Calculated properties

At the SevenNet-l3i5+D3(BJ) (machine-learned potential) level, Sr2TiMnO6 (P4/mmm, No. 123) (remark: not the ground state) shows a shear modulus (Hill average) of 91.29 GPa, a Young's modulus (Hill average) of 223.5 GPa, an elastic constant C11 of 270.1 GPa, an elastic constant C12 of 64.08 GPa, an elastic constant C13 of 76.14 GPa and an elastic constant C33 of 242.1 GPa.
According to MACE-MPA-0+D3(BJ) (machine-learned potential), ordered CuIn0.5Al0.5O2(10-10) (P-3m1, No. 164) (film 5.3 angstroms in thickness) has a surface energy of 0.88 J/m².
According to PBE, a neutral O interstitial in Fe (I4/mmm) (32-atom cell, from the pure elements) has a formation energy of -0.09 eV.
According to optB88-vdW, the neutral Te_Se defect (site 2 of 3) in ordered HfS0.5Se0.75Te0.75 (P3m1, No. 156) (36 atoms per supercell, pure elements as reference) (remark: doubtful: it includes the strain energy of another functional's geometry) has a formation energy of 1.06 eV.
According to PBEsol, a neutral N vacancy (site 2 of 8) in Mg3ZnSi4N8 (P1) (32-atom cell) has a largest shift of a host atom of 0.139 Å.
According to r²SCAN, monoclinic CuF2(001) (film 7.0 angstroms in thickness) (remark: doubtful: it includes the strain energy of another functional's geometry) has a surface energy of 0.78 J/m².
According to rev-vdW-DF2, the Mg_Li defect in LiAl (I4_1/amd, No. 141) (biaxial ε∥ = -0.75% on (001), doping level 1/16) (remark: doubtful: it includes the strain energy of another functional's geometry) has a substitution energy of 1.04 eV.
According to PBEsol, the (010) surface of TiB (Pnma) (6.1 Å film) has a mean distance to the nearest neighbour of 1.998 Å, a distance between the film's outermost nuclei of 4.631 Å and a shortest distance between two atoms of 1.715 Å.
At the HSE06 level, NaPO2 (Imm2) shows a calculated band gap of 3.24 eV.
At the PBE level, YLuAl2O6 (R32, No. 155) (remark: doubtful: the cell and its end members may not have kept one structure) shows an energy of mixing from YAlO3 and LuAlO3 in the R-3c structure of 2.035 meV/atom.
At the PBE level, AgPb(110) (Pm-3m, No. 221) (film 7.8 angstroms in thickness) shows a surface energy of 0.40 J/m².
According to PBEsol, Se substituting for S (site 5 of 6) in MgZn2S3 (P3m1) (1 in 24) has a calculated widest gap near the Fermi level of 2.191 eV and a calculated gap between filled and empty levels of 2.191 eV.